DFT results

- Pb4HfZrTi2O12 (space group Imm2): PBE0 (remark: doubtful: it includes the strain energy of another functional's geometry) energy relative to the composition-weighted average of Pb₂ZrTiO₆ and Pb₂HfTiO₆ in their Amm2 forms 0.188 meV per atom